DFT results

| Formula | System | Functional | Remark | Kinetic energy of the retained atoms at the end of the 397 fs run [eV] | end-of-run PE gain (after 397 fs) [eV] | Dissipated energy E_diss from damping that mimics the surrounding solid (end of run, 397 fs) [eV] |
|---|---|---|---|---|---|---|
| clean (100) surface of silicon with buckled dimers in a p(2×2) arrangement | one impact of a neutral 50 eV Ar atom, incident at 30° from the normal, on a line that passes 0.40 Å from Si 0.7 Å below the top and 1.33 Å from Si 1.4 Å below the top, slab at 0 K | r2SCAN molecular dynamics | the slab is thin for this impact; one trajectory, not a mean | 6.27 | 12.24 | 24.46 |